Computed values

* BaAg2SiTeS2Se in Cm, #8: r2SCAN+D3(BJ) (remark: doubtful: it includes the strain energy of another functional's geometry) BaAg2SiS3Se–BaAg2SiTe3Se mixing energy (Cm endmembers as reference) 16.84 meV atom⁻¹